We ran PBE on rhombohedral SnGeSeTe (No. 160) and found that its stiffness matrix element C13 is 19.81 GPa, its stiffness matrix element C33 is 34.50 GPa, its stiffness matrix element C44 is 23.61 GPa, its Poisson's ratio (Voigt–Reuss–Hill average) is 0.232, its longitudinal wave velocity of the polycrystalline aggregate is 3.209 km/s and its transverse elastic wave velocity in the polycrystal is 1.897 km/s.
When CdGe2Cl6 (P-3m1) is calculated with rVV10, the stiffness matrix element C13 is 14.15 GPa, the stiffness matrix element C33 is 26.46 GPa, the stiffness matrix element C44 is 7.31 GPa and the Poisson's ratio (Voigt–Reuss–Hill average) is 0.305.